First-principles data

4H-SnS2 (P63mc), sheet, 5 layers / PBE+D3 (remark: doubtful) / E_vac − E_VBM: 6.56 eV; vs expt.: SnS2 (P-3m1): ionisation energy = 6.44 eV (single crystal, 300 K, slight surface contamination, possible band bending, XPS)